Computed values

1. CH₃CH₂CH₂CH(ads) → CH₃CH₂CH₂C(ads) + H(ads) on Al-terminated θ-phase CuAl₂(001): r2SCAN+rVV10//rev-vdW-DF2 (remark: not checked against measurements) energy of reaction with all species adsorbed separately 0.57 eV
2. β-Si3N4(0001) with 6.0 NH2 and 6.0 NH per nm², band of the antisymmetric N-H stretch of hydrogen-bonded NH2 bonded to Hf and Si (one mode per cell) at the reacting site after the step N-H* + Hf(OMe)4 → N-Hf(OMe)3* + MeOH, 1.5 nm² cell: PBEsol (remark: the product may have lower forms) average interatomic distance in the bonds that stretch 1.030 Å
3. 4H-CSi, As atom occupying a Si lattice site neighboring a missing C atom, on the hexagonal site of Si and the quasi-cubic site of C, net spin 1 μB at charge 0 and 0 μB at charge -1: r2SCAN + one-dimensional multiphonon theory with HSE06 coupling (remark: depends on where the coupling is taken; such values missed their lab check badly, and real capture can be far faster) electron-capture cross section of the 0 charge state at 300 K, direct multiphonon process 3.7e-15 cm²
4. calcium-doped HfO₂, monoclinic P21/c polymorph, 3.12% cation-site substitution, 1.56% of O sites vacant as compensation, clamped to the polar phase's (111) plane at +1% biaxial strain, in its own lowest orientation, one quasi-random Hf31CaO63 cell: r2SCAN+rVV10 effective coordination of Ca atoms 5.8, average first-shell bond length of Ca 2.266 Å, effective coordination of Hf atoms 6.6, average first-shell bond length of Hf 2.116 Å, effective coordination of O atoms 3.4, average first-shell bond length of O 2.115 Å
5. gas-phase dissociation SiF2(SMe) → SiF2 + SMe: PBE0-D3(BJ)//ωB97X-D3(BJ) (remark: not checked against measurements) ΔE_diss(0 K) 1.80 eV
6. amorphous indium gallium zinc oxide with an atomic ratio of In:Ga:Zn = 2:1:2, Zn atom (bonded to 4 O; to 5 O without the defect; 3.08 Å from the defect) at an O vacancy (charge +2; the missing O was bonded to 2 Ga and 1 Zn; nearest metals Zn at 2.1 Å, Ga at 2.3 Å, Ga at 2.8 Å, Zn at 3.1 Å and In at 3.1 Å): r2SCAN (remark: not checked against measurements; a learned potential made the glass; without the cell's charged background, about 0.2 eV higher per unit of positive charge; with the core hole its sign may differ) Zn 1s XPS binding energy shift (initial-state approximation) referenced to the mean of all Zn sites in the defect-free film 0.49 eV, defect-induced initial-state shift in the Zn 1s binding energy of the same atom 0.18 eV
7. pristine RuAl(110), C atom (bonded to 3 H and N; one of 6 alike) of intact adsorbed HfCp(NMe2)3, coverage 1.00 per nm²: r2SCAN on r2SCAN+rVV10 geometries (remark: partly dissociated, with a bond stretched by over 18%; at best metastable, as a reacted form is lower) ground-state Bader charge of C 0.30 e, Bader charge on core-ionised C, counting the hole's positive charge -0.81 e, screening electrons gained by the adsorbate with the core hole (Bader count, which overstates charge transfer) 0.60, spread of the C 1s initial-state shifts across like atoms (highest minus lowest) 0.76 eV
8. vacant O site near the interface of SiO₂ on both polar faces of Al₀.₂₅Ga₀.₇₅N, 1.0 Å into the amorphous SiO2 from interface 1, the metal face, (0001), of Al0.25Ga0.75N against SiO2, total charge 0, reaction: the O vacancy + H2 → 2 H on its cations: HSE06 (remark: one path at one site in one model; the reactants have a lower arrangement; not checked against measurements) initial-state energy relative to the isolated neutral site and gas-phase H₂ 0.60 eV
9. gas-phase reaction Mn(iPr-amd)2 + NH3 → Mn(NH2)(iPr-amd) + HiPr-amd, iPr-amd: N,N'-diisopropylacetamidinato: PBE0-D3(BJ) (remark: not checked against measurements) heat of reaction at 298 K (ΔH, negative if exothermic) 92.1 kJ mol⁻¹, ΔS of reaction at T = 298 K and p = 1 bar 55 J/(mol K)
10. clean (001) face of HfO₂ in the monoclinic phase, surface O atom (bonded to Hf, and to O of the adsorbate; 0.7 Å above the adsorbate-free surface's top heavy atom) beside reacted O3 (split into O2 (on Hf) and O (on Hf and O)), coverage 0.95 per nm²: HSE06 ΔSCF on r2SCAN+rVV10 geometries (remark: its lab check passed, but had no case like this; the surface is metastable, as it has a lower form; other products may be lower; less sure, as electrons probably drifted into a level that the hole pulls down) O 1s BE (vs. E_vac of the adsorbate-free surface, one-point calibration to experiment) 538.53 eV, O 1s CLS relative to the substrate component 2.49 eV
11. a bilayer of α-In2Se3 (fourfold side down) on α-In2Se3 (fourfold side up) in AcBbA BaAcB stacking, sites lettered from the bottom, anions in capitals: r2SCAN+rVV10 (remark: not checked against measurements) calculated band gap 0.9 eV
12. NiCl₂(101̄4), reaction Ni* + 2 Cl* + 2 H(Me2amd)(g) → Ni vacancy + Ni(Me2amd)2(g) + 2 HCl(g) (Me2amd = N,N'-dimethylacetamidinate) at a top Ni atom (originally bonded to 5 Cl), 1.44 nm² cell: ωB97M-V//r2SCAN+rVV10 (remark: r2SCAN+rVV10 missed its lab check on which materials etch) overall energy of reaction per atom etched 3.99 eV
13. the gas-phase dissociative ionization e⁻ + OCH3 → CH3 + O⁺ + 2 e⁻, parent molecule: methoxy radical: ωB97M-V//ωB97X-D3(BJ) (remark: not checked against measurements; unsure, as CCSD(T) disagrees) reaction threshold energy from thermochemistry at 0 K 17.72 eV
14. CaCu₂Ge₂ (space group I4/mmm, #139): RPBE + Boltzmann transport (remark: the same calculation in r2SCAN missed its lab check) a-axis electron mean free path at 295 K, ρλ/ρph 10.8 nm, EMFP at 295 K, ∥ c (ρλ product / phonon-limited resistivity) 12.6 nm, λe along a (current-weighted, T = 295 K) 11.4 nm, current-weighted electron mean free path along the c axis at 295 K 12.7 nm
15. a-Al₂O₃ (7.2 OH/nm²), reaction [C5H7O2]* + Mo(CO)6 → [C5H7O2]Mo(CO)5* + CO at a full inhibitor layer of acetylacetone (enol) (bound by Hacac + OH* → C5H7O2* + H2O; 3.6 per nm²), 1.11 nm² cell: r2SCAN+rVV10 (remark: one patch of a glass that a learned potential made; the slab has a lower form) TS bond length of the reacting Mo–O pair 2.85 Å, TS bond length of the reacting Mo–C pair 2.94 Å
16. AlCl3 adsorbed on bare amorphous InGaZnO4, coverage 0.86 per nm², intact: HSE06-D3//r2SCAN+rVV10 (remark: not checked against measurements; one small patch, and a learned potential made the glass; counts from the monomer, though the vapour can be largely dimers) adsorption energy, defined as E(adsorbate/surface) − E(surface) − E(free adsorbate) -3.99 eV
17. electron-induced dipolar dissociation of gaseous Ir(CO)(NO) into Ir(CO)⁺ and NO⁻: CCSD(T)//ωB97X-D3(BJ) (remark: not checked against measurements; some of this molecule's thresholds have a large triples correction) reaction threshold energy from thermochemistry at 0 K 11.28 eV
18. gaseous TiOI2, name: diiodooxotitanium: ωB97M-V//ωB97X-D3(BJ) Ti 3d AO contribution to the excess-electron MO (optimized anion) 82 %, Ti 4s AO contribution to the excess-electron MO (optimized anion) 10 %, rms radius of the anion orbital holding the extra electron after geometry relaxation 1.3 Å
19. Pd/Si-terminated Fe2P-type Pd2Si(0001) with one adsorbed F atom per cell, cut with its top layer 1.75 Å above the next (Pd/Si) layer, termination variant 1, 145 Å² surface cell: r2SCAN (remark: not checked against measurements) k∥-conserving fraction of electron reflection 0.88, share of reflected electrons that change band 0.20
20. wurtzite-type AlN with lanthanum substituted on 16.7% of the cation sites, (0001) film at 0% biaxial strain, one quasi-random Al40La8N48 cell, uniform polarization reversal through the layered hexagonal structure: PBEsol (remark: the same calculation in r2SCAN+rVV10 missed its lab check; real films switch at far lower fields) Ec,int from the path's maximum slope, forward direction 38.8 MV/cm, backward-switching intrinsic Ec, from the steepest gradient of the energy–polarization path 37.3 MV/cm
21. single cobalt adatom on Mo(110) whose surface layer is a quarter Si: PBEsol (remark: the same calculation in r2SCAN+rVV10 missed its lab check on metal adatoms; functionals disagree on its spin; the added element's arrangement is assumed) Eb of the adatom relative to the free atom (negative = bound) -5.098 eV
22. metal–ferroelectric–metal stack (P4mm BaTiO₃ (001) film, VN (001) electrodes, short-circuited), 17 cation planes thick, ending in TiO2, rock-salt VN strained to fit the film, abrupt single-domain model: r2SCAN+rVV10 (remark: not checked against measurements) mid-film ε⊥ (vs. bulk clamped to the film's in-plane lattice) -0.2 %, average out-of-plane polar cation–anion displacement in the bulk 0.14 Å
23. gas-phase dissociative electron attachment e⁻ + AsMe2(NCO) → AsMe2 + NCO⁻: CCSD(T)//ωB97X-D3(BJ) (remark: not checked against measurements) reaction threshold energy from thermochemistry at 0 K -0.04 eV
24. P-doped amorphous SiO2 (PSG) with eight Si atoms for every P atom (simulation cell Si₃₂P₄O₇₄), reaction P-O + NH3 → P-NH2 + H-O of one molecule with one P-O bond, at one 1.57 Å bond picked as typical, with the attacked P bonded to 4 O, and the leaving O to 1 P and 1 Si at an angle of 134° to the bond: r2SCAN+rVV10 (remark: the glass is a bond-switching model) zero-point contribution to the precursor-state energy (referenced to the gas-phase molecule and pristine glass) 0.05 eV